DFT results

When Mg2ZnF6 in P42/mnm (temperature: 300) is calculated with Boltzmann equation in r2SCAN, the r²SCAN-calculated mean κ_ph at 300 K is 9.5 W/mK, the lattice thermal conductivity along the least conductive direction at 300 K (BTE, r2SCAN) is 8.97 W/mK, the max/min LTC anisotropy at 300 K (DFT-r2SCAN + BTE) is 1.18, the mean phonon Γ/ω (r2SCAN, 300 K) is 1.8 % and the wave-like tunneling fraction of the lattice thermal conductivity at 300 K from the Boltzmann transport equation with r2SCAN is 7 %. We ran DFT (r2SCAN) on the thorium nickel silicide ThNiSi₂ in Cmcm and found that its density is 8.32 g/cm3, its energy relative to the most stable decomposition products is -46 meV per atom, its E_coh per atom is 5.85 eV atom⁻¹ and its N(E_F) is 0.38 per eV per atom. We ran DFT (r2SCAN) on the Y-Be compound YBe₂ in Fd-3m and found that its density is 3.89 g/cm3, its energy relative to the most stable decomposition products is 220 meV per atom, its E_coh per atom is 3.83 eV atom⁻¹ and its N(E_F) is 0.35 per eV per atom. We ran r2SCAN+D4 on Hg₂IF₃ in P3m1 and found that its mean atomic volume is 19.7 A^3/atom.